Calculated properties

| compound | case | theory | remark | oxygen-17 quadrupolar coupling C_Q [MHz] | electric field gradient asymmetry parameter |
|---|---|---|---|---|---|
| InGaZnO4 in the amorphous phase | O atom (bonded to 1 In, 1 Ga and 2 Zn; 2.53 Å from the defect) at interstitial H (charge -1; as H on metal; nearest metals In at 1.8 Å, In at 2.0 Å, Ga at 2.7 Å, Zn at 2.7 Å and Zn at 3.0 Å) | r2SCAN | such values missed their lab check; a learned potential made the glass; usually not the lowest form at this charge; includes a lasting rearrangement of the glass | -2.34 | 0.83 |